DFT results

monoclinic Bi$_{2}$BaO$_{4}$ (C2/m) was studied in r2SCAN+rVV10, where its electron mass (along b) equals 0.26 m_e, its electron mass (along c) equals 0.56 m_e and its electron mass (normal to the bc plane) equals 2.5 m_e. Within r²SCAN, rhombohedral ScGdO$_{2}$ (R$\bar{3}$m) is found to have an electron mass (in the ab plane) of 0.82 m_e and an electron mass (along c) of 32 m_e. Sr2MgRhO5 (Cmc21) was studied in r²SCAN, where its electron mass (along a) equals 1.3 m_e, its electron mass (along b) equals 6.2 m_e and its electron mass (along c) equals 10 m_e. Within r2SCAN+U, NaGd2WO6 (C2/m) is found to have an electron mass (at 19° from the normal to the ab plane) of 4.4 m_e, an electron mass (along b) of 5.4 m_e and an electron mass (at 19° from a) of 8.6 m_e.